First-principles data

crystal, symmetry, system, functional, volume per atom [Å^3/atom]
Pd4CuAl3, P4/mmm, -, DFT (PBEsol), 13.8
TiV2CN2, P3m1, -, AM05, 8.9
AuPS2, "Pm, monoclinic", -, rev-vdW-DF2, 22.2
calcium dioxide, "Pna2_1, orthorhombic", under biaxial strain of -2% in the (001) plane, PET-OMat-S+D3(BJ) (machine-learned potential), 12.2